First-principles data

Formula, Space group, System, Functional, Result
orthorhombic ordered Mo₀.₇₅W₀.₂₅Te₂, Imm2, (010)-plane biaxial strain: -1%, r2SCAN+rVV10, length of lattice vector a 3.511 Å; unit-cell parameter b 28.57 Å; cell parameter along the c axis 6.082 Å; calculated density 8.126 g cm⁻³; average nearest-neighbour interatomic distance 2.718 Å; smallest first-neighbour distance of tellurium 2.717 Å
Mn6Ga5Si2, P-62m, -, PBE, volume 15.3 Å3/atom
rhombohedral GaB₄N₅, R3m, "+2% (101̄0) biaxial strain, out-of-plane dimension fixed", r2SCAN+rVV10, hole effective mass mh* harmonically averaged over directions 0.863 m_e
rhombohedral CdMnO₂, R3̄m, "+2.4% (0001) biaxial strain, out-of-plane dimension fixed", PBE, calculated band-gap energy 0.00 eV